First-principles data

| Formula | Space group | System | Functional | Remark | Result |
|---|---|---|---|---|---|
| Zr4Cu | I4/mmm | on the lattice of Zr4Ag | PBEsol | - | phonon contribution to the basal-plane electrical resistivity at 300 K 64.91 μΩ cm; c-axis ρ<sub>e</sub>-ph at 300 K 84.42 μΩ cm; electron-phonon coupling strength λ 0.672; electronic MFP λ<sub>e</sub> (T = 300 K) 3.421 nm |
| Ga<sub>4</sub>Ta<sub>2</sub>Zr | I4/mmm | - | MACE-MPA-0 (machine-learned potential) | without LO-TO splitting | highest Γ-point phonon frequency 227 cm⁻¹ |